interstitial H near the interface of SiO2 on Si0.75Ge0.25(001) strained to Si, 0.9 Å from interface 2 inside Si0.75Ge0.25, charge-dependent bonding: 2 Si at +1, 1 Si at -1 by HSE (remark: one site in one model; shallow levels aren't counted) → stable charge state q at EF = EV (Si0.75Ge0.25) 1 e, q (EF at Si0.75Ge0.25 CBM) -1 e